Calculated properties

crystal	symmetry	case	functional	remark	result	lab value
Be4Se3O	P-43m	+1% uniaxial strain along [110]	HSE06	-	theoretical VBM–CBM gap 2.5 eV	-
Na3As-type sodium antimonide	-	under 2 GPa	GW (G0W0@HSE06)	-	theoretical smallest direct gap 1.694 eV	Na3Sb (hexagonal, Na3As type, P63/mmc): band gap 1.1 eV (n-type)
Cl2FK	#123	-	PET-MAD-S 1.6+D3(BJ) (machine-learned potential)	-	ΔHf -1.6 eV atom⁻¹	-
LiNbS3	#161	-	HSE06	-	theoretical VBM–CBM gap 1.5 eV	-
MoO4Pt	#109	in the MnPtO4 lattice	r²SCAN	-	mean nearest-neighbour distance 1.915 Å; mean distance d_avg of the 6 nearest atoms from the Mo site 1.924 Å	-
Ge7STe6	#166	-	GGA-PBEsol	-	ΔHf -0.1 eV atom⁻¹	-
AlAs2B4P3	#160	under 6 GPa	MACE-MPA-0 (machine-learned potential)	-	V/N 13 Å^3/atom	-
Cd2Pb4SnTe7	#160	-	GGA-PBEsol	doubtful: the gap is so narrow that the bands may be crossed or inverted	theoretical VBM–CBM gap 0.0 eV	-
AuSn	I4/mmm	-	HSEsol	-	density of electronic states g(E) within roughly 0.2 eV on either side of the Fermi level 0.408 states/eV per atom	-
CaClI3Rb2	#71	-	LDA	without LO-TO splitting	top zone-centre optical mode 325 1/cm	-
Pd5Sn	#12	+1.5% (010) biaxial strain	r2SCAN+SOC	-	theoretical VBM–CBM gap 0.0 eV	-
O9SnSr3Ti2	#164	uniaxial [11-20] strain of -3.6%	r²SCAN	-	static dielectric constant ε0 94	-